Computed values

crystal	space group	functional	remark	energy of mixing ΔE_mix (reference states: LuAg5 and LuLi5, both in space group C2/m) [meV/atom]
hexagonal LuLi4Ag	P6/mmm	AM05	doubtful: it includes the strain energy of another functional's geometry	-29.18
LuLi2Ag3	P-3m1	SOGGA	doubtful: the cell and its end members may not have kept one structure	-111.9